* Ti(CH3)Cl3 adsorbed on Al-terminated Al3Ti(110) precovered with 17.1 Al per nm², 1.4 nm² cell: rev-vdW-DF2 d_Ti–C of the adsorbed species 2.05 Å, d_C–H of the adsorbed species 1.10 Å, longest intra-adsorbate Ti-Cl bond length 2.22 Å